DFT results

Formula; Space group; Theory; Remark; Result
MgK2ZnH2F4; I4/mmm; HSE06 hybrid DFT; -; highest zone-centre vibration of the computed cell 1728 cm⁻¹
KLaTe2; R-3m; optB88-vdW; -; "elastic constant C33 37.69 GPa; elastic constant C44 19.47 GPa; Poisson's ratio (Hill average) 0.241; longitudinal speed of sound in a polycrystal 3.273 km/s; transverse speed of sound in a polycrystal 1.912 km/s; elastic Debye temperature 186.2 K"
CaAgTeI; R-3m; HSE06+D3; without LO-TO splitting; top optical phonon 216 cm⁻¹
RuAl5; P2/m; r2SCAN meta-GGA; -; "density 4.391 g/cm³; mean distance to the nearest neighbour 2.647 Å; lattice constant a 4.635 Å; lattice constant b 2.932 Å; lattice constant c 6.565 Å; β of the conventional cell 90.55 °"
VWS2Te2; P3m1; vdW-DF2; -; energy of formation -0.4 eV per atom
Mg2CdZnSe4; I-42m; HSE06 hybrid DFT; -; "theoretical smallest direct gap 2.647 eV; hole mass (harmonic mean over directions) 0.399 m_e; shear modulus (Hill average) 19.37 GPa; Young's modulus (Hill average) 51.71 GPa; elastic constant C11 68.29 GPa; elastic constant C12 44.92 GPa"
LiTlSSe; I2_12_12_1; HISS+SOC; -; theoretical smallest direct gap 2.089 eV
TaMo; Cmme; r2SCAN+SOC; -; "density of states within about 0.2 eV of the Fermi level 0.675 states/eV per atom; mean Fermi velocity 5.865 10⁵ m/s"